Calculated properties

We ran LDA on Ba2RhPdSn4 [Amm2, orthorhombic] (at 3 gigapascals) and found that its D(E) averaged from about 0.2 eV below to about 0.2 eV above EF is 0.438 states/eV per atom.